{"formula": "dissociation step *Ru(CO)₅ → *Ru(CO)₄ + *CO on H/Ru(0001) with 7.5 H atoms per nm² already on the surface", "case": "slab cell with a surface area of 1.59 nm²", "xc": "RPBE//rev-vdW-DF2", "energy of the transition state relative to the gas-phase reactant [eV]": -1.77, "energy of the transition state less that on the clean surface, both relative to the gas [eV]": 0.47}
{"formula": "CH₃CH(CH₃)OH(ads) → CH₃C(CH₃)OH(ads) + H(ads) on Mo(110) at a PF₃ precoverage of 3.6 nm⁻²", "case": "slab cell with a surface area of 1.12 nm²", "xc": "optB88-vdW//rev-vdW-DF2", "remark": "the same calculation in rev-vdW-DF2 missed its lab check on clean surfaces' barriers; any barrier to entering the layer is left out", "energy of the transition state relative to the gas-phase reactant [eV]": -0.43}